Simulation summary

Within r2SCAN meta-GGA, tetragonal LaYH4 in I4_1/amd, No. 141 is found to have a first-stage gravimetric H2 release capacity of 0.87 %.
Within r2SCAN meta-GGA, NaCoH4 in Cmcm is found to have a first-stage gravimetric H2 release capacity of 2.35 %.